Simulation summary

MnFe6Pt in P4/mmm was studied in r2SCAN+rVV10 (remark: doubtful: it includes the strain energy of another functional's geometry), where its enthalpy of formation equals -0.06 eV atom⁻¹.

Within PBE, NbAl2 in Fm-3m is found to have an enthalpy of formation of 0.45 eV atom⁻¹.

Hf4N3 in I4/mmm was studied in PBE (remark: doubtful: it includes the strain energy of another functional's geometry), where its enthalpy of formation equals -1.51 eV atom⁻¹.

LiNi2SbO4 in P4/nmm was studied in PBE+U, where its enthalpy of formation equals -1.49 eV atom⁻¹.